compound & symmetry & case & functional & remark & result & expt. \\
\hline
hexagonal ZrAuCu$_{4}$ & P6/mmm & - & r²SCAN & - & ΔE$_{f}$ -0.1 eV/atom & - \\
C49 hafnium disilicide & Cmcm & biaxially strained by +1.5% in the (010) plane & SOGGA & - & lowest Γ-point phonon frequency excluding acoustic modes (imaginary reported as negative) 112.7 cm-1 & - \\
orthorhombic MgAl$_{2}$Se$_{4}$ & Cccm & - & SOGGA11-X & - & computed lowest direct band-gap energy E$_{dir}$ 4.115 eV & - \\
tetragonal TiNiGa & I4mm & - & r²SCAN & - & lowest Γ-point phonon frequency excluding acoustic modes (imaginary reported as negative) 186.7 cm-1; phonon contribution to the basal-plane electrical resistivity at 300 K 57.91 micro-ohm cm; phonon resistivity ρ$_{ph}$ parallel to c at T = 300 K 35.49 micro-ohm cm; electron-phonon coupling strength λ 0.648; electronic mean free path at T = 300 K 3.133 nm & - \\
Ruddlesden-Popper rubidium tetrachlorocadmate & - & - & PET-MAD-S 1.6 (machine-learned potential) & - & ΔE$_{f}$ -1.9 eV/atom & - \\
orthorhombic Rb$_{3}$AuI$_{2}$ & Immm & - & PBEsol & - & average volume per atom 46 Å³ per atom & - \\
trigonal BaPtBiO$_{6}$ & P312 & uniaxially strained by +0.5% along [11$\bar{2}$0] & PBEsol & - & D(E) averaged from about 0.2 eV below to about 0.2 eV above E$_{F}$ 0.828 states/eV per atom; strain energy 0.103 meV/atom; axial stress under uniaxial loading (tensile positive) 0.435 GPa & - \\
rhombohedral Lu$_{2}$YAlO$_{6}$ & R$\bar{3}$ & - & PBEsol & doubtful: two programs disagree under PBEsol & computed VBM–CBM gap 4.0 eV & - \\
tetragonal WVIr$_{2}$ & P4/mmm & - & PET-OMat-S (machine-learned potential) & - & ΔE$_{f}$ -0.4 eV/atom & - \\
Hf6TeSe3 & Amm2 & +1.5% biaxial strain in the (001) plane & optB88-vdW & - & D(E) averaged from about 0.2 eV below to about 0.2 eV above E$_{F}$ 0.377 states/eV per atom & - \\
monoclinic lanthanum tungsten nitride (LaWN$_{3}$) & P2$_{1}$/m & - & r²SCAN & - & lowest Γ-point phonon frequency excluding acoustic modes (imaginary reported as negative) 49.31 cm-1; ⟨ε$_{∞}$⟩ 6.666; static refractive index n(0) averaged over directions 2.582 & - \\
monoclinic Hg$_{2}$Te$_{2}$SeS$_{3}$ & Cm & - & rVV10 & doubtful: the gap is so narrow that the bands may be inverted & m$_{h}$* (harmonic average over directions) 0.612 m_e & - \\
rhombohedral yttrium orthoaluminate (YAlO$_{3}$) & R32 & - & MS1 & - & computed lowest direct band-gap energy E$_{dir}$ 4.884 eV & - \\
monoclinic BaSrScNbO$_{6}$ & Cm & - & r²SCAN & - & avg. NN distance at the Nb site (6 neighbors) 1.994 Å & - \\
monoclinic SrZrSi$_{2}$O$_{7}$ & C2 & - & MS2 & doubtful: it includes the strain energy of another functional's geometry & ΔE$_{f}$ -3.2 eV/atom & - \\
hexagonal NaBrF$_{2}$ & P6$_{3}$/mmc & - & rSCAN & - & computed VBM–CBM gap 1.8 eV & - \\
tetragonal TiHfGe & P4/nmm & - & HSE12 & doubtful: the average over energy may be far from the value at the Fermi level itself, and can even change the other way & D(E) averaged from about 0.2 eV below to about 0.2 eV above E$_{F}$ 0.541 states/eV per atom & - \\
tetragonal CuIn$_{3}$Sb$_{2}$Te$_{2}$ & P$\bar{4}$m2 & - & PET-OMAD-S (machine-learned potential) & - & lowest Γ-point phonon frequency excluding acoustic modes (imaginary reported as negative) 37.73 cm-1 & - \\
rhombohedral tin diiodide (SnI$_{2}$) & R$\bar{3}$m & in the PbI$_{2}$ lattice & GW (G0W0@PBE) & - & computed VBM–CBM gap 2.8 eV & unstrained SnI2 (C2/m): band gap = 2.4 eV \\
orthorhombic PtPd$_{2}$ & Cmcm & uniaxially strained by -4.5% along [001] & EAM (force field) & without LO-TO splitting & highest phonon wavenumber at q = 0 (without LO–TO splitting) 212 cm-1 & - \\
rhombohedral ordered ZnSe$_{0.5}$Te$_{0.5}$ & R3m & - & r²SCAN & - & ΔE$_{f}$ -0.7 eV/atom & - \\
Sr2IrO3 & Immm & - & r2SCAN-L & - & average volume per atom 15 Å³ per atom & - \\
tetragonal NaLi$_{2}$AgI$_{4}$ & I$\bar{4}$2m & - & AK13 & doubtful & CBM effective mass 2.47 m_e & - \\
trigonal PbSiTeO$_{6}$ & P312 & in the PbGeTeO$_{6}$ lattice & HSE06 & - & computed lowest direct band-gap energy E$_{dir}$ 3.587 eV & - \\